[transition-state theory on r²SCAN+rVV10] TiN(111) with θ(O) = 1 at the next N sites and θ(H) = 1/3 on top of the O, HfI4 adsorbed, 0.93 nm² cell (remark: not checked against measurements): Arrhenius activation energy of molecular desorption at 250 °C = 1.32 eV, log10 of the prefactor of molecular desorption in s⁻¹ at 250 °C = 18.1, lg(k_des/s⁻¹), molecular desorption, T = 150 °C = 2.3, lg(k_des/s⁻¹), molecular desorption, T = 250 °C = 5.3, lg(k_des/s⁻¹), molecular desorption, T = 350 °C = 7.4, lg(k_des/s⁻¹), molecular desorption, T = 450 °C = 8.8